First-principles data

According to r2SCAN+rVV10, Pm-3m AuZn(111) on P63/mmc YSF(0001) (remark: this method failed a lab check: work of separation) has a work of separation of 0.37 J/m².